Task: estimate the r2SCAN result for RuSi (Pm-3m) (in uniaxial strain normal to (111), lateral lattice held) (remark: past the first instability in r2SCAN).
Answer: interatomic distance of the most elongated Ru-Si neighbor pair at 63% strain in tension 4.112 Å, interatomic distance of the most elongated Ru-Si neighbor pair at 66% strain in tension 4.188 Å, interatomic distance of the most elongated Ru-Si neighbor pair at 69% strain in tension 4.264 Å and interatomic distance of the most elongated Ru-Si neighbor pair at 72% strain in tension 4.339 Å